Simulation summary

PBE gives AuAsTe₂ (space group P3m1) a heat of formation of 0.1 eV atom⁻¹.
Measurements on SiC (3C, F-43m) find a smallest direct gap of 5.8 eV (X5v-X1c critical point transition, assigned with band calculation, reflectivity). r²SCAN predicts that 2H-SiC (space group P6₃mc) (from an initial WZ structure) has a theoretical direct band gap of 4.446 eV.